Al4NiLaGe2 (R-3m, no. 166), under biaxial strain of -1% in the (0001) plane | MACE-MPA-0 (machine-learned potential) | wavenumber of the lowest-lying optical phonon at the Brillouin zone centre (negative if imaginary): 71.56 cm⁻¹